DFT results

At the r2SCAN+rVV10 level, Ti₄MoTe₄ in I4/m, tetragonal shows a magnetization M of 0.00 μ_B/atom.